Simulation summary

We ran rev-vdW-DF2 on hexagonal close-packed Zn and found that its shortest Zn-Zn interatomic distance is 2.643 Å.